1. ordered Mg0.75Zn0.25O (No. 166), +1% uniaxial deformation along [0001], cell otherwise fixed: DFT-PBE nearest-neighbor distance averaged over all atoms 2.137 Å, minimum first-shell distance around O 2.124 Å, maximum first-shell O–neighbour separation r_max 2.174 Å
2. Al2 Ba1 O6 Sn1 (No. 155): DFT-PBEsol lattice parameter a 5.338 Å, c lattice constant 13.35 Å, crystallographic density Dx 6.142 g/cm3, nearest-neighbor distance averaged over all atoms 1.997 Å
3. Se8 V1 W1 Zr2, 2D form: DFT-PBEsol (remark: not the ground state) near-Fermi-level density of states (DOS, window half-width ≈ 0.2 eV) 0.574 states/eV per atom, spin polarization ratio near the Fermi energy 34.48 %
4. ordered Ge0.75Si0.25O2 (No. 12): DFT (LDA) computed minimum direct energy gap 1.978 eV
5. La2 Ni1 S6 Zn1 (No. 148), P = 4 GPa: DFT-PBE ΔV/V0 -4.559 %
6. A-Gd2O3, uniaxial strain ∥ [1-100]: -3%: SevenNet-0 (machine-learned potential) strain-induced change in total energy 3.972 meV atom⁻¹, longitudinal stress in uniaxial tension (+) or compression (−) -3.056 GPa
7. LaSn2TaO6 (C2/m): DFT-PBEsol directionally averaged hole effective mass (harmonic mean) 0.972 m_0
8. Fe3CoNi2 (C2/m), +2% uniaxial strain along [001]: PET-OMat-S (machine-learned potential) strain-induced change in total energy 2.529 meV atom⁻¹, longitudinal stress in uniaxial tension (+) or compression (−) 3.371 GPa
9. Na2 Nb2 O3 Te3 (No. 160): MACE-MPA-0 (machine-learned potential) formation energy -1.32 eV atom⁻¹
10. HgAl2CSi (P3m1), at 3 GPa: PW91 volume per atom 17.3 Å3/atom
11. C1 Cr1 N1 V1 (No. 123), in the CrTiCN lattice: DFT (LDA) near-Fermi-level density of states (DOS, window half-width ≈ 0.2 eV) 0.949 states/eV per atom, average Fermi velocity 2.713 10⁵ m/s, spin polarization ratio near the Fermi energy 17.29 %, maximum spin magnetic moment on a single atom 0.685 μB
12. Ge2 Pd1 Ru1 (No. 31), under biaxial strain of -1.5% in the (100) plane: DFT-PBE computed electronic band gap 0.00 eV
13. tetragonal PbTiO3 (P4mm), +2.4% uniaxial strain along [100], other dimensions held: DFT-PBE minimum optical phonon frequency ω_min at the Γ point (imaginary modes negative) 91.31 cm-1, mean high-frequency relative permittivity 6.029, zero-frequency electronic refractive index (directional average) 2.455; vs measured: unstrained PbTiO3 (P4mm): electronic permittivity 7 (300 K), refractive index 2.668 (ceramic, at 633 nm)
14. Ag1 Bi2 Br1 S3 (No. 11), +2.4% uniaxial deformation along [100], cell otherwise fixed: SevenNet-0 (machine-learned potential) strain-induced change in total energy 1.844 meV atom⁻¹, longitudinal stress in uniaxial tension (+) or compression (−) 0.949 GPa
15. Bi3 Fe3 S8 (No. 166): DFT-PBEsol magnetic moment 0.92 Bohr magnetons per atom
16. Pb4 S2 Se1 Te1 (No. 25): DFT-r2SCAN directionally averaged hole effective mass (harmonic mean) 0.259 m_0